Calculated properties

Formula, System, Theory, Remark, Result
gas-phase reaction HfCpCl3 + cyclo[CH2SiH2CH2SiH2] → Hf(CH2SiH2CH2SiH2(cyclo[CHCHCHCHCH]))Cl3, second reactant: a molecular model of a carbosilane ring of two Si; surface modeled: a low-k organosilicate, transition-state theory with Eckart tunneling on PW6B95-D3(BJ)//ωB97X-D3(BJ), "not checked against measurements; another of the model's groups binds in the highest saddle, which may lie too low", decadic logarithm of the reaction rate constant in cm³ per molecule per second at 100 °C in the high-pressure limit -42.9; decadic logarithm of the reaction rate constant in cm³ per molecule per second at 200 °C in the high-pressure limit -37.3; decadic logarithm of the reaction rate constant in cm³ per molecule per second at 300 °C in the high-pressure limit -33.6; decadic logarithm of the reaction rate constant in cm³ per molecule per second at 400 °C in the high-pressure limit -30.9
gas-phase ligand-exchange reaction Pt(CH₂CHCH₂)₂ + BH₃ → PtH(CH₂CHCH₂) + BH₂CH₂CHCH₂, -, transition-state theory with Eckart tunneling on CCSD(T)//ωB97X-D3(BJ), "not checked against measurements; its basis overbinds saddles with such heavy atoms, so the barrier is probably too low", decadic logarithm of the reaction rate constant in cm³ per molecule per second at 100 °C in the high-pressure limit -20.2; decadic logarithm of the reaction rate constant in cm³ per molecule per second at 200 °C in the high-pressure limit -17.3; decadic logarithm of the reaction rate constant in cm³ per molecule per second at 300 °C in the high-pressure limit -15.4; decadic logarithm of the reaction rate constant in cm³ per molecule per second at 400 °C in the high-pressure limit -14.4
Hf(CH₃O)₃(HCHO) + NH₃ abstraction channel of the gas-phase Hf(CH₃O)₄ + NH₂ reaction, -, transition-state theory with Eckart tunneling on r2SCAN-D4//ωB97X-D3(BJ), "not checked against measurements; overstated, as the saddle lies below the reactants", decadic logarithm of the reaction rate constant in cm³ per molecule per second at 100 °C in the high-pressure limit -9.3; decadic logarithm of the reaction rate constant in cm³ per molecule per second at 200 °C in the high-pressure limit -9.7; decadic logarithm of the reaction rate constant in cm³ per molecule per second at 300 °C in the high-pressure limit -10.2; decadic logarithm of the reaction rate constant in cm³ per molecule per second at 400 °C in the high-pressure limit -10.5
gas-phase ligand-exchange reaction ZrCl₄ + BBr₃ → ZrBrCl₃ + BBr₂Cl, -, transition-state theory with Eckart tunneling on PBE0-D3(BJ)//ωB97X-D3(BJ), not checked against measurements, decadic logarithm of the reaction rate constant in cm³ per molecule per second at 100 °C in the high-pressure limit -15.7; decadic logarithm of the reaction rate constant in cm³ per molecule per second at 200 °C in the high-pressure limit -15.5; decadic logarithm of the reaction rate constant in cm³ per molecule per second at 300 °C in the high-pressure limit -15.4; decadic logarithm of the reaction rate constant in cm³ per molecule per second at 400 °C in the high-pressure limit -15.2
gas-phase ligand-exchange reaction SnCl₄ + BBr₃ → SnBrCl₃ + BBr₂Cl, -, transition-state theory with Eckart tunneling on CCSD(T)//ωB97X-D3(BJ), "not checked against measurements; part of the path wasn't followed, so the barrier may be higher; its basis overbinds saddles with such heavy atoms, so the barrier is probably too low", decadic logarithm of the reaction rate constant in cm³ per molecule per second at 100 °C in the high-pressure limit -21.9; decadic logarithm of the reaction rate constant in cm³ per molecule per second at 200 °C in the high-pressure limit -20.4; decadic logarithm of the reaction rate constant in cm³ per molecule per second at 300 °C in the high-pressure limit -19.5; decadic logarithm of the reaction rate constant in cm³ per molecule per second at 400 °C in the high-pressure limit -18.7
gas-phase ligand-exchange reaction HfH(CH₃O)₃ + SiH₄ → HfH₂(CH₃O)₂ + SiH₃OCH₃, -, transition-state theory with Eckart tunneling on PW6B95-D3(BJ)//ωB97X-D3(BJ), not checked against measurements, decadic logarithm of the reaction rate constant in cm³ per molecule per second at 100 °C in the high-pressure limit -22.0; decadic logarithm of the reaction rate constant in cm³ per molecule per second at 200 °C in the high-pressure limit -19.2; decadic logarithm of the reaction rate constant in cm³ per molecule per second at 300 °C in the high-pressure limit -18.0; decadic logarithm of the reaction rate constant in cm³ per molecule per second at 400 °C in the high-pressure limit -17.2
gas-phase reaction SiBr₃NH₂ + NH₃ → SiBr₂(NH₂)₂ + HBr, -, transition-state theory with Eckart tunneling on ωB97M-V//ωB97X-D3(BJ), this method missed its lab check on rates, decadic logarithm of the reaction rate constant in cm³ per molecule per second at 100 °C in the high-pressure limit -16.9; decadic logarithm of the reaction rate constant in cm³ per molecule per second at 200 °C in the high-pressure limit -16.4; decadic logarithm of the reaction rate constant in cm³ per molecule per second at 300 °C in the high-pressure limit -16.0; decadic logarithm of the reaction rate constant in cm³ per molecule per second at 400 °C in the high-pressure limit -15.7
gas-phase reaction NiCl₂ + HI → NiClI + HCl, -, transition-state theory with Eckart tunneling on r2SCAN-D4//ωB97X-D3(BJ), "the same calculation in ωB97M-V missed its lab check on rates; overstated, as the saddle lies below the reactants", decadic logarithm of the reaction rate constant in cm³ per molecule per second at 100 °C in the high-pressure limit -9.6; decadic logarithm of the reaction rate constant in cm³ per molecule per second at 200 °C in the high-pressure limit -9.5; decadic logarithm of the reaction rate constant in cm³ per molecule per second at 300 °C in the high-pressure limit -9.5; decadic logarithm of the reaction rate constant in cm³ per molecule per second at 400 °C in the high-pressure limit -9.5
gas-phase reaction Ir(Me-amd)(CO)₂ + Cl → Ir(CH₃NC(CH₃)NCH₂)(CO)₂ + HCl, "Me-amd: N,N'-dimethylacetamidinate", transition-state theory with Eckart tunneling on ωB97M-V//ωB97X-D3(BJ), "not checked against measurements; in ωB97M-V at 300 °C it's limited by collisions, so only an upper bound; overstated, as the saddle lies below the reactants; the pair may be trapped as a complex", decadic logarithm of the reaction rate constant in cm³ per molecule per second at 100 °C in the high-pressure limit -9.4; decadic logarithm of the reaction rate constant in cm³ per molecule per second at 200 °C in the high-pressure limit -9.4; decadic logarithm of the reaction rate constant in cm³ per molecule per second at 300 °C in the high-pressure limit -9.5; decadic logarithm of the reaction rate constant in cm³ per molecule per second at 400 °C in the high-pressure limit -9.7
vapor-phase SiH₂Cl₂ addition to MoOCl₃ producing Mo(SiH₂ClO)Cl₄, -, transition-state theory with Eckart tunneling on r2SCAN-D4//ωB97X-D3(BJ), not checked against measurements; may be far slower at low pressure, decadic logarithm of the reaction rate constant in cm³ per molecule per second at 100 °C in the high-pressure limit -22.8; decadic logarithm of the reaction rate constant in cm³ per molecule per second at 200 °C in the high-pressure limit -21.3; decadic logarithm of the reaction rate constant in cm³ per molecule per second at 300 °C in the high-pressure limit -20.3; decadic logarithm of the reaction rate constant in cm³ per molecule per second at 400 °C in the high-pressure limit -19.6
the gas-phase protolysis Co(CH2CHCH2)(CO)3 + H2O2 → Co(OOH)(CO)3 + CH3CHCH2, -, transition-state theory with Eckart tunneling on ωB97M-V//ωB97X-D3(BJ), "this method missed its lab check on rates; needs a change of spin, so may be far slower; another path, which needs no crossing of spins, may set the rate", "log10 k_HPL (triplet pathway, T = 100 °C, k in cm³/molecule/s) -24.3; log10 k_HPL (triplet pathway, T = 200 °C, k in cm³/molecule/s) -21.9; log10 k_HPL (triplet pathway, T = 300 °C, k in cm³/molecule/s) -20.2; log10 k_HPL (triplet pathway, T = 400 °C, k in cm³/molecule/s) -19.0"
the gas-phase protolysis SiCl(CH3)2(OH) + H2O → SiCl(CH3)(OH)2 + CH4, -, transition-state theory with Eckart tunneling on CCSD(T)//ωB97X-D3(BJ), the same calculation in ωB97M-V missed its lab check on rates, decadic logarithm of the reaction rate constant in cm³ per molecule per second at 100 °C in the high-pressure limit -38.7; decadic logarithm of the reaction rate constant in cm³ per molecule per second at 200 °C in the high-pressure limit -33.7; decadic logarithm of the reaction rate constant in cm³ per molecule per second at 300 °C in the high-pressure limit -30.4; decadic logarithm of the reaction rate constant in cm³ per molecule per second at 400 °C in the high-pressure limit -28.0